Computed values

formula & case & method & remark & result \\
\hline
Ru(cyclo[CCHCHCHCH])Cp adsorbed on Ru(0001) & - & RPBE//rev-vdW-DF2 & the same calculation in rev-vdW-DF2 missed its lab check & formation energy (against Ru(s), CH4(g) and H2(g)) 12.24 eV \\
Al(acac)(CH3) on the Pt(111) surface & acac: acetylacetonate & rev-vdW-DF2 & this method missed its lab check & formation energy (against Al(s), CH4(g), H2O(g) and H2(g)) 1.61 eV \\
Ru(acac)(CO) adsorbed on Al-terminated RuAl(100) & acac: acetylacetonate & r2SCAN+rVV10//rev-vdW-DF2 & the same calculation in rev-vdW-DF2 missed its lab check & formation energy (against Ru(s), CH4(g), H2O(g) and H2(g)) 5.35 eV \\
Sc(acac)2 adsorbed on Al/Sc-terminated Al3Sc(111) & acac: acetylacetonate & optB88-vdW//rev-vdW-DF2 & the same calculation in rev-vdW-DF2 missed its lab check & formation energy (against Sc(s), CH4(g), H2O(g) and H2(g)) 3.72 eV \\